{"compound": "bare (111) face of copper", "system": "HfCl4 adsorbed on a full inhibitor layer of butanoic acid (bound by nPrCOOH → C4H7O2* + ½ H2; 6.1 per nm²), 1.48 nm² supercell, gas pressure 10 Pa", "method": "transition-state theory on rev-vdW-DF2//r2SCAN+rVV10", "remark": "not checked against measurements; with estimated vibrations", "common logarithm of the fraction of sites occupied by the intact molecule at equilibrium at 250 °C, disregarding reactions": -10.3}
{"compound": "bare TiN(100)", "system": "reaction [C4H9S]* + MoO2(acac)2 → acac* + [C4H9S]MoO2(acac) (MoO2(acac)2 = bis(acetylacetonato)dioxomolybdenum) at a full inhibitor layer of butanethiol (bound by BuSH → C4H9S* + ½ H2; 5.6 per nm²), 1.78 nm² cell", "method": "rev-vdW-DF2//r2SCAN+rVV10", "remark": "not checked against measurements; from a constrained structure, not a true saddle; its electronic state is in doubt; the reference layer relaxed to a lower form", "ETS relative to the separated reactants [eV]": 6.58, "energy barrier with respect to the adsorbed state [eV]": 7.12}
{"compound": "a-Al2O3 with a surface OH coverage of 7.2 per nm²", "system": "reaction O-H* + Ru(C6H6)(chd) → O-Ru(C6H6)(chd·H)* (Ru(C6H6)(chd) = (benzene)(1,3-cyclohexadiene)ruthenium), slab cell with a surface area of 1.11 nm²", "method": "optB88-vdW//r2SCAN+rVV10", "remark": "not checked against measurements; one patch of a glass that a learned potential made; other bonds change too; the slab has a lower form", "annealed-surface reaction energy, separated reactants to adsorbed products [eV]": -1.34}
{"compound": "methylated amorphous SiO2 (a model of SiOCH), with 2.8 Si-CH3 and 1.4 OH per nm², carrying the product of O-H* + Ru(dmpd)2 → O-Ru(dmpd)* + Hdmpd", "system": "H2 adsorbed, slab cell with a surface area of 1.45 nm²", "method": "HSE06-D3(BJ)//r2SCAN+rVV10", "remark": "not checked against measurements; one patch of a glass that a learned potential made; the precursor's own reaction is doubtful; the slab may have a lower form", "ΔE_ads for the molecularly adsorbed state (negative = stable) [eV]": -0.54}